Simulation summary

Q: What does PBE+U give for orthorhombic MgTl2CrF7 (No. 46)?
A: The calculated gap between filled and empty bands at the mesh's k-points, which can be wider than the band gap (0 if under 0.1 eV) is 3.02 eV.

Task: estimate the PBE result for hexagonal Ta6NbNi6C8 (No. 175).
Answer: calculated gap between filled and empty bands at the mesh's k-points, which can be wider than the band gap (0 if under 0.1 eV) 0.00 eV

Task: estimate the r2SCAN result for orthorhombic V7FeO12F4 (No. 38).
Answer: calculated gap between filled and empty bands at the mesh's k-points, which can be wider than the band gap (0 if under 0.1 eV) 0.00 eV

Q: What does PBE+U give for orthorhombic V3ZnO6 (No. 65)?
A: The calculated gap between filled and empty bands at the mesh's k-points, which can be wider than the band gap (0 if under 0.1 eV) is 0.00 eV.

Q: What does PBE+U give for Be4EuZn4Al4 (C2/m)?
A: The calculated gap between filled and empty bands at the mesh's k-points, which can be wider than the band gap (0 if under 0.1 eV) is 0.00 eV.

Q: What does PBE give for tetragonal DyFe9Ge4 (No. 140) (remark: 4f levels left out)?
A: The calculated gap between filled and empty bands at the mesh's k-points, which can be wider than the band gap (0 if under 0.1 eV) is 0.00 eV.

Q: What does PBE give for VNiCd (Amm2)?
A: The calculated gap between filled and empty bands at the mesh's k-points, which can be wider than the band gap (0 if under 0.1 eV) is 0.00 eV.

Task: estimate the PBE result for tetragonal MgTmMnSn2 (No. 129) (remark: 4f levels left out).
Answer: calculated gap between filled and empty bands at the mesh's k-points, which can be wider than the band gap (0 if under 0.1 eV) 0.00 eV

Task: estimate the PBE result for orthorhombic Sr2Mn2Pb (No. 55).
Answer: calculated gap between filled and empty bands at the mesh's k-points, which can be wider than the band gap (0 if under 0.1 eV) 0.00 eV

Q: What does r2SCAN give for monoclinic K2VOF5 (No. 15)?
A: The calculated gap between filled and empty bands at the mesh's k-points, which can be wider than the band gap (0 if under 0.1 eV) is 3.14 eV.

Q: What does r2SCAN give for Rb2KFeO3 (C2/m)?
A: The calculated gap between filled and empty bands at the mesh's k-points, which can be wider than the band gap (0 if under 0.1 eV) is 2.10 eV.

Task: estimate the PBE+U result for monoclinic Cr5Mn5Ni2O16 (No. 8).
Answer: calculated gap between filled and empty bands at the mesh's k-points, which can be wider than the band gap (0 if under 0.1 eV) 0.00 eV

Q: What does PBE+U give for monoclinic Li2AgNiO3 (No. 6)?
A: The calculated gap between filled and empty bands at the mesh's k-points, which can be wider than the band gap (0 if under 0.1 eV) is 0.00 eV.

Q: What does PBE+U give for orthorhombic EuNi3In6 (No. 59)?
A: The calculated gap between filled and empty bands at the mesh's k-points, which can be wider than the band gap (0 if under 0.1 eV) is 0.00 eV.

Q: What does PBE+U give for hexagonal K3Na3MnO4 (No. 186)?
A: The calculated gap between filled and empty bands at the mesh's k-points, which can be wider than the band gap (0 if under 0.1 eV) is 1.21 eV.

Task: estimate the PBE+U result for orthorhombic Y2TiCrO7 (No. 36).
Answer: calculated gap between filled and empty bands at the mesh's k-points, which can be wider than the band gap (0 if under 0.1 eV) 1.07 eV

Task: estimate the PBE result for Tb2Mn12Si7 (P-6) (remark: 4f levels left out).
Answer: calculated gap between filled and empty bands at the mesh's k-points, which can be wider than the band gap (0 if under 0.1 eV) 0.00 eV

Q: What does r2SCAN give for tetragonal Rb2VWO6 (No. 123)?
A: The calculated gap between filled and empty bands at the mesh's k-points, which can be wider than the band gap (0 if under 0.1 eV) is 0.00 eV.

Q: What does PBE+U give for Sr5Mn2CrO10 (I4/mmm)?
A: The calculated gap between filled and empty bands at the mesh's k-points, which can be wider than the band gap (0 if under 0.1 eV) is 0.00 eV.

Task: estimate the PBE result for orthorhombic Tb3Ni4Ge4 (No. 71) (remark: 4f levels left out).
Answer: calculated gap between filled and empty bands at the mesh's k-points, which can be wider than the band gap (0 if under 0.1 eV) 0.00 eV

Q: What does PBE give for PrCr2GaC (Cmcm) (remark: 4f levels left out)?
A: The calculated gap between filled and empty bands at the mesh's k-points, which can be wider than the band gap (0 if under 0.1 eV) is 0.00 eV.

Q: What does PBE+U give for monoclinic Sr2MnSeO6 (No. 12)?
A: The calculated gap between filled and empty bands at the mesh's k-points, which can be wider than the band gap (0 if under 0.1 eV) is 0.57 eV.

Task: estimate the r2SCAN result for orthorhombic KLiMnO3 (No. 63).
Answer: calculated gap between filled and empty bands at the mesh's k-points, which can be wider than the band gap (0 if under 0.1 eV) 1.11 eV

Task: estimate the PBE result for orthorhombic Co3IrCr3C7 (No. 63).
Answer: calculated gap between filled and empty bands at the mesh's k-points, which can be wider than the band gap (0 if under 0.1 eV) 0.00 eV